Calculated properties

Formula	Space group	Case	Functional	Remark	Result
clean (100)-oriented TiN surface	-	reaction TiCl4 → TiCl3* + Cl* at a full inhibitor layer of acetic acid (bound by AcOH → C2H3O2* + ½ H2; 5.6 per nm²), less one molecule per cell,, 1.78 nm² supercell	rev-vdW-DF2//r²SCAN+rVV10	not checked against measurements; from a constrained structure, not a true saddle	ETS − E(separated reactants) -0.84 eV; activation barrier relative to the adsorbed state 0.52 eV; shift of the transition-state energy by the inhibitor, inhibited less uninhibited surface, each at its best site 1.77 eV
metal-ferroelectric-metal stack of (111)-oriented Pca2_1 ZrO2 and Pt(111) electrodes at zero bias	-	6 cation planes thick, fcc Pt strained to fit the film, abrupt single-domain model, polarization counted from cubic fluorite, planes counted from the interface that the polarization points away from	r²SCAN+rVV10	not checked against measurements	cation ⟨q_Bader⟩ in cation layer 1 2.63 e; cation ⟨q_Bader⟩ in cation layer 2 2.68 e; cation ⟨q_Bader⟩ in cation layer 3 2.68 e; cation ⟨q_Bader⟩ in cation layer 4 2.68 e; cation ⟨q_Bader⟩ in cation layer 5 2.68 e; cation ⟨q_Bader⟩ in cation layer 6 2.58 e
ScAl7N8	Cm	interstitial As, an ordered alloy	DD-RSH-CAM	a lower state may be missing; this method missed its lab check on levels	300 K emission peak width (FWHM) for capture of a CBM electron by the +1 charge state 0.61 eV
ZnInGaO4 (indium gallium zinc oxide)	R3m, #160	O vacancy, ordered structure, O site coordinated by 1 Zn and 3 In, +2 charge state, electron-phonon scattering neglected, defect concentration 1×10²⁰ cm⁻³, directionally averaged	r²SCAN + T-matrix and Boltzmann transport	this method missed its lab check on dopants that give free carriers; the defect's scattering is probably a little low; the real, disordered material conducts heat much less well; probably a little high, from the phonon mesh; a lower structure may have been missed; this charge state may not be the stable one	relative reduction in κph (300 K) 19 %; added lattice thermal resistivity Δ(1/κL) at 300 K 9.6 m K/kW